| compound | symmetry | functional | remark | formation enthalpy [eV per atom] |
|---|---|---|---|---|
| PbCdCl4 | P4/mmm, No. 123 | TPSS | doubtful: it includes the strain energy of another functional's geometry | -1.04 |
| Ga4S3Se3 | P2/m, No. 10 | PBE+D3(BJ) | - | -0.54 |